1T-HfS₂, 2D form, 5-layer slab; LAK; electron affinity 5.1 eV
HgSbSe₃, 2D form; PBEsol+D3; electron affinity 4.9 eV